Simulation summary

formula, symmetry, functional, remark, result
B4 Os4 Pr1, P42/n, r²SCAN, 4f levels left out, calculated E_gap with SO coupling 0.00 eV
Ba2 Bi2 O2 S3, C2/m, r2SCAN+rVV10, -, Pugh's ductility index (B/G) 1.80; P-wave velocity V_P 3.67 km/s; S-wave velocity V_S 2.07 km/s; Debye velocity 2.31 km/s; Θ_D 237 K; minimum lattice thermal conductivity 0.52 W m⁻¹ K⁻¹
K3NdAs2S8, C2/c, r2SCAN+rVV10, -, potassium 3p occupation number per atom 6.0; band center ε_3p − E_VBM of occupied K states -12.82 eV; neodymium 5d occupation number per atom 1.8; arsenic 4s occupation number per atom 1.4; band center ε_4s − E_VBM of occupied As states -12.85 eV; arsenic 4p occupation number per atom 2.7
Cl6 Cs1 Pa1 Tl1, P-31c, r2SCAN+rVV10, -, calculated minimum direct energy gap 1.24 eV; calculated E_gap with SO coupling 0.95 eV
C10H14O, Cmc21, r2SCAN+rVV10, -, cell volume per atom 7 Å³ per atom
C4H12Cl3N4O2Rh, P-1, r2SCAN+rVV10, -, electron band mass 11.00 m_0
Sr2Pd2In, Fdd2, r²SCAN, -, volume-normalized absorption cross section of a small nanosphere in water (400–700 nm) 31 μm²/μm³; volume-normalized absorption cross section of a small nanosphere in water (700–1350 nm) 5.5 μm²/μm³
Bi2 O3, P21/c, r²SCAN, -, energy separation ΔE to the next valence band 0.07 eV
C16H18CdN12O2S2, P-1, r2SCAN+rVV10 shifted to the HSE06 gap, -, "refractive index at 589 nm in a direction 24° from the a axis 1.70; index of refraction at 9° to the b-axis for a wavelength of 589 nm 1.90; refractive index (589 nm, 38° from c) 1.97"
Al1 Mn1 Ni1 Ti1, F-43m, r²SCAN, -, Pugh's ductility index (B/G) 1.56; P-wave velocity V_P 7.44 km/s; S-wave velocity V_S 4.37 km/s; Debye velocity 4.85 km/s; Θ_D 623 K; minimum lattice thermal conductivity 1.7 W m⁻¹ K⁻¹
Cd2 Cl9 Cs3 Ge1, P-3m1, r2SCAN+rVV10, -, mean Bader charge on cesium atoms 0.88 e; mean Bader charge on cadmium atoms 1.22 e; mean Bader charge on germanium atoms 1.22 e; mean Bader charge on chlorine atoms -0.70 e
Cs2 F7 Np2 O4 P1, P21/c, r2SCAN+U, -, cell volume per atom 16 Å³ per atom
Ac1 S3 Yb1, Cmcm, r²SCAN, -, magnetic moment per atom 0.0 Bohr magnetons per atom
C15H18NOP, P21, r2SCAN with spin–orbit coupling, -, spin splitting of the valence band 0.00 meV; spin splitting of the conduction band 0.00 meV
perovskite-type TmRh3B, -, r²SCAN, -, mean Bader charge on thulium atoms 1.69 e; mean Bader charge on rhodium atoms -0.55 e; mean Bader charge on boron atoms -0.04 e
La1 Li2 Pu1 Se4, P2/m, r2SCAN+rVV10, -, formation energy -1.8 eV/atom